Calculated properties

The (110) surface of Ti3Ir in Fm-3m (8.8 Å film) was studied in hybrid DFT (HSE06), where its work function equals 4.31 eV. Within r2SCAN-L, Ti5Ta(10-10) in No. 189 (17.4 Å film) is found to have a work function of 3.16 eV.